First-principles data

MACE-MPA-0 (machine-learned potential) gives PtNiGeSi in No. 26 a formation enthalpy of -0.5 eV/atom.